LaRu2Zn2C (P4/mmm) | PET-OMat-S (machine-learned potential) | bulk modulus B0: 143 GPa
Pb2SiS4 (Ama2) | SevenNet-0 (machine-learned potential) | bulk modulus B0: 22 GPa
In3Ga4AlAs8 (Pm) | PET-OMAD-S (machine-learned potential) | bulk modulus B0: 59 GPa
Cs2KInCl4 (Cm) | SevenNet-0 (machine-learned potential) | bulk modulus B0: 8 GPa
SnGe11 (C222) | GFN1-xTB (tight binding) | bulk modulus B0: 70 GPa
CdSc2SiO6 (R3) | MACE-MPA-0 (machine-learned potential) | bulk modulus B0: 160 GPa
TaCoNi (Cmcm) | EAM (force field) (remark: doubtful: it relaxed to a cell whose proportions differ from the given one's by over 8%) | bulk modulus B0: 176 GPa
zinc-blende ZnSe (F-43m) | PET-MAD-S 1.6 (machine-learned potential) | bulk modulus B0: 61 GPa [expt.: bulk modulus = 62.4 GPa (zincblende)]